First-principles data

ordered Zr$_{0.25}$Ti$_{0.75}$Si$_{2}$ in Amm2, orthorhombic (+1.6% uniaxial strain along [010], other dimensions held) was studied in DFT (PBEsol), where its density of states within about 0.4 eV of the Fermi level equals 0.299 states/eV per atom, its energy relative to the unstrained cell equals 3.007 meV/atom and its uniaxial stress, positive in tension equals 4.205 GPa. Within DFT (PBE), Mn5Pd in P-3m1 is found to have a density of states within about 0.4 eV of the Fermi level of 1.345 states/eV per atom. Within DFT (PBE), gallium aluminum phosphide (GaAl$_{2}$P$_{3}$) in Cmc2$_{1}$, orthorhombic (Cmc21 order with 56% unlike pairs) is found to have an energy relative to the Cm order of 0.577 meV/atom. Within r2SCAN meta-GGA, hafnium telluride (HfTe) in P$\bar{6}$m2, hexagonal is found to have a lowest optical phonon at the zone centre (negative if imaginary) of 176.1 cm⁻¹.